ScZr2Zn6 (space group P6/mmm)
functional: r²SCAN
states at the Fermi level: 0.56 per eV per atom

VMoCo$_{6}$ (space group P4/mmm)
functional: r²SCAN
states at the Fermi level: 0.39 per eV per atom

MnPdTe3 (space group Pm)
functional: r2SCAN+rVV10
states at the Fermi level: 0.41 per eV per atom

HoPd2Ge (space group #62)
functional: r²SCAN
states at the Fermi level: 0.30 per eV per atom

Ti$_{2}$RuPt (space group Cmcm)
functional: r²SCAN
states at the Fermi level: 0.68 per eV per atom

Ti$_{2}$V$_{2}$Ir (space group I4/mmm)
functional: r²SCAN
states at the Fermi level: 0.80 per eV per atom

La2Rh4Ga3Al (space group P-4m2)
functional: r²SCAN
states at the Fermi level: 0.45 per eV per atom

Sc4RuGa (space group P4/mmm)
functional: r²SCAN
states at the Fermi level: 0.79 per eV per atom